When the reaction Ru(C6H6)(tmm)* + O* → Ru(CH2C(CH)CH2)(C6H6)* + OH* on Ru(0001) (tmm: trimethylenemethane) is calculated with harmonic transition-state theory on optB88-vdW//rev-vdW-DF2 (remark: the same calculation in rev-vdW-DF2 missed its lab check on barriers), the 200 °C forward rate constant per site at unit coverages, log10(k/s⁻¹) is -2.1, the 300 °C forward rate constant per site at unit coverages, log10(k/s⁻¹) is 0.4, the 400 °C forward rate constant per site at unit coverages, log10(k/s⁻¹) is 2.2 and the log10 of the reverse rate coefficient in s⁻¹ per surface site at 300 °C, for unit coverages of the reacting species is -15.5.

When the reaction Mo((CH3)3CN)2(N(CH3)2)2* → Mo((CH3)3CN)(N(CH3)2)2* + (CH3)3CN* on Mo(110) precovered with 9.1 H per nm² (1.75 nm² cell) is calculated with harmonic transition-state theory on rev-vdW-DF2 (remark: this method missed its lab check on clean surfaces' barriers; may be too fast, as any rise to the separated fragments isn't counted), the log10 of the forward rate constant in s⁻¹ at 200 °C is 7.3, the log10 of the forward rate constant in s⁻¹ at 300 °C is 8.4, the log10 of the forward rate constant in s⁻¹ at 400 °C is 9.2 and the base-10 logarithm of the reaction probability per incident gas molecule at 300 °C, if not blocked by the layer is 0.0.

When C2H2* dissociation to 2 CH* on the Rh(111) surface covered with 6.0 CO per nm² (lateral cell area: 1.01 nm²) is calculated with harmonic transition-state theory on RPBE//rev-vdW-DF2, the log10 of the forward rate constant in s⁻¹ at 200 °C is 6.2, the log10 of the forward rate constant in s⁻¹ at 300 °C is 7.4, the log10 of the forward rate constant in s⁻¹ at 400 °C is 8.2 and the log10 of the reverse rate coefficient in s⁻¹ per surface site at 300 °C, for unit coverages of the reacting species is 3.5.